{"compound": "amorphous indium gallium oxide with an atomic In:Ga ratio of 3:1", "system": "In atom (neighbours O at 2.02, 2.05, 2.14, 2.24 and 2.28 Å; nearest metal In at 3.13 Å), sample 8, generated by quenching, no defect introduced", "method": "LAK ΔSCF on r2SCAN geometries", "remark": "not checked against measurements; a learned potential made the glass", "core-electron binding energy shift ΔCEBE of In 3d from the In mean in the defect-free film [eV]": 0.21}
{"compound": "amorphous In-Ga oxide (In:Ga = 1:1)", "system": "In atom (neighbours O at 2.01, 2.02, 2.11, 2.12 and 2.45 Å; nearest metal Ga at 3.04 Å), defect-free, quenched sample 7", "method": "LAK ΔSCF on r2SCAN geometries", "remark": "not checked against measurements; a learned potential made the glass", "core-electron binding energy shift ΔCEBE of In 3d from the In mean in the defect-free film [eV]": 0.04}